compound, symmetry, system, functional, result
trigonal PbHgSe2, No. 156, -, optB88-vdW, calculated Eg (direct) 0.694 eV
tetragonal Nb3Cu2, No. 139, -, vdW-DF-cx, atomic volume 15.4 A^3/atom
tetragonal Ti3GeO8, No. 115, -, DFT (r2SCAN), mass density 4.249 g cm⁻³; mean nearest-neighbor separation 1.908 Å; length of lattice vector a 3.736 Å; c 9.636 Å; average Ti-site bond length (6 nearest neighbors) 1.949 Å
hexagonal NaAlPH, No. 186, under an applied pressure of 5 GPa, DFT (r2SCAN), atomic volume 15.6 A^3/atom